{"compound": "Pb4SnSe2Te3", "space_group": "Imm2, No. 44", "system": "neutral Te vacancy defect (Vac_Te) (site 3 of 3), 30-atom supercell, referenced to the pure elements", "method": "PBEsol", "defect formation energy [eV]": 1.91}